With r²SCAN+rVV10, we obtain for AlZr4S8 (space group F-43m) a width of the clear window above the lowest plasmon of 0.00 eV, a width of the hyperbolic range of photon energy of 0.00 eV, a chroma C* of 19, a lightness L* of 52, a redness a* of 0.00 and a yellowness b* of -19. With DFT (r2SCAN), we obtain for Ge4Mo3N9 (space group P6_3/mmc) a width of the clear window above the lowest plasmon of 0.06 eV, a width of the hyperbolic range of photon energy of 0.33 eV, a chroma C* of 2, a lightness L* of 65, a redness a* of -2 and a yellowness b* of 0.0. With r²SCAN+rVV10, we obtain for Y2MnTe7 (space group Cmcm) a width of the clear window above the lowest plasmon of 0.00 eV, a width of the hyperbolic range of photon energy of 1.77 eV, a chroma C* of 26, a lightness L* of 63, a redness a* of 26 and a yellowness b* of 0.0. Calculations on SbO2 (space group P42/mnm) with DFT (r2SCAN) yield a width of the clear window above the lowest plasmon of 1.62 eV, a width of the hyperbolic range of photon energy of 0.00 eV, a chroma C* of 23, a lightness L* of 25, a redness a* of 13 and a yellowness b* of -18. With DFT (r2SCAN), we obtain for PtAuAl4 (space group P4/mmm) a width of the clear window above the lowest plasmon of 0.00 eV, a width of the hyperbolic range of photon energy of 0.00 eV, a chroma C* of 50, a lightness L* of 92, a redness a* of -12 and a yellowness b* of 49. Calculations on Li15MgCu8Sn8 (space group F-43m) with DFT (r2SCAN) yield a width of the clear window above the lowest plasmon of 0.32 eV, a width of the hyperbolic range of photon energy of 0.00 eV, a chroma C* of 56, a lightness L* of 49, a redness a* of 50 and a yellowness b* of -27. With DFT (r2SCAN), we obtain for Sc5Hf2N7 (space group C2/m) a width of the clear window above the lowest plasmon of 0.83 eV, a width of the hyperbolic range of photon energy of 0.00 eV, a chroma C* of 46, a lightness L* of 32, a redness a* of 36 and a yellowness b* of -28. Calculations on TlB4N4 (space group P2/m) with r²SCAN+rVV10 yield a width of the clear window above the lowest plasmon of 0.91 eV, a width of the hyperbolic range of photon energy of 1.99 eV, a chroma C* of 57, a lightness L* of 76, a redness a* of -4 and a yellowness b* of 57. Calculations on Mg4ZnTi15N20 (space group P4/m) with DFT (r2SCAN) yield a width of the clear window above the lowest plasmon of 0.00 eV, a width of the hyperbolic range of photon energy of 0.00 eV, a chroma C* of 19, a lightness L* of 53, a redness a* of -5 and a yellowness b* of -19. Calculations on Cu5S2Cl3 (space group Cm) with DFT (r2SCAN) yield a width of the clear window above the lowest plasmon of 0.24 eV, a width of the hyperbolic range of photon energy of 0.20 eV, a chroma C* of 5, a lightness L* of 31, a redness a* of 5 and a yellowness b* of 2. Calculations on ZnB4N4 (space group P-3m1) with DFT (r2SCAN) yield a width of the clear window above the lowest plasmon of 0.55 eV, a width of the hyperbolic range of photon energy of 1.25 eV, a chroma C* of 14, a lightness L* of 47, a redness a* of -8 and a yellowness b* of -11. Calculations on Tm3S4 (space group Pmmm) with r²SCAN+rVV10 yield a width of the clear window above the lowest plasmon of 1.47 eV, a width of the hyperbolic range of photon energy of 0.22 eV, a chroma C* of 13, a lightness L* of 39, a redness a* of 0.00 and a yellowness b* of -13. Calculations on SrPr3Te4 (space group Pm-3m) with DFT (r2SCAN) yield a width of the clear window above the lowest plasmon of 0.00 eV, a width of the hyperbolic range of photon energy of 0.00 eV, a chroma C* of 31, a lightness L* of 34, a redness a* of 19 and a yellowness b* of -24. With DFT (r2SCAN), we obtain for CaHf2N3 (space group C2/m) a width of the clear window above the lowest plasmon of 0.86 eV, a width of the hyperbolic range of photon energy of 0.00 eV, a chroma C* of 51, a lightness L* of 39, a redness a* of 51 and a yellowness b* of -7. Calculations on Na3CaSi8 (space group P-3m1) with DFT (r2SCAN) yield a width of the clear window above the lowest plasmon of 0.04 eV, a width of the hyperbolic range of photon energy of 0.07 eV, a chroma C* of 9, a lightness L* of 61, a redness a* of -3 and a yellowness b* of -8. With DFT (r2SCAN), we obtain for C20H56Br (space group Cmm2) a width of the clear window above the lowest plasmon of 7.74 eV, a width of the hyperbolic range of photon energy of 1.95 eV, a chroma C* of 49, a lightness L* of 50, a redness a* of 6 and a yellowness b* of 49. With DFT (r2SCAN), we obtain for Sr5La2Bi2MgAlO9 (space group Cmmm) a width of the clear window above the lowest plasmon of 1.16 eV, a width of the hyperbolic range of photon energy of 1.67 eV, a chroma C* of 37, a lightness L* of 41, a redness a* of 37 and a yellowness b* of 2. Calculations on Ac2Nb2O7 (space group Fd-3m) with DFT (r2SCAN) yield a width of the clear window above the lowest plasmon of 0.00 eV, a chroma C* of 5, a lightness L* of 42, a redness a* of -4, a yellowness b* of -3 and a least plasma energy over polarisations of 0.81 eV. With DFT (r2SCAN), we obtain for LiMgO (space group P-3m1) a width of the clear window above the lowest plasmon of 0.55 eV, a width of the hyperbolic range of photon energy of 1.11 eV, a chroma C* of 13, a lightness L* of 86, a redness a* of -5 and a yellowness b* of 12. Calculations on In2AlS4 (space group Fd-3m) with DFT (r2SCAN) yield a width of the clear window above the lowest plasmon of 1.25 eV, a width of the hyperbolic range of photon energy of 0.00 eV, a chroma C* of 16, a lightness L* of 42, a redness a* of -6 and a yellowness b* of -15. Calculations on Na4Li2GeSbS2 (space group I4/mmm) with DFT (r2SCAN) yield a width of the clear window above the lowest plasmon of 0.06 eV, a width of the hyperbolic range of photon energy of 2.58 eV, a chroma C* of 12, a lightness L* of 81, a redness a* of -3 and a yellowness b* of 12. Calculations on Na4AuO (space group Cmcm) with DFT (r2SCAN) yield a width of the clear window above the lowest plasmon of 0.00 eV, a width of the hyperbolic range of photon energy of 0.05 eV, a chroma C* of 4, a lightness L* of 54, a redness a* of -1 and a yellowness b* of 4. With r²SCAN+D4, we obtain for Y2NBrF (space group P-3m1) a width of the clear window above the lowest plasmon of 0.49 eV, a width of the hyperbolic range of photon energy of 1.34 eV, a chroma C* of 21, a lightness L* of 47, a redness a* of 21 and a yellowness b* of 3. With DFT (r2SCAN), we obtain for Ca3Sc4O8 (space group C2/m) a width of the clear window above the lowest plasmon of 3.17 eV, a width of the hyperbolic range of photon energy of 0.11 eV, a chroma C* of 53, a lightness L* of 40, a redness a* of 41 and a yellowness b* of 34.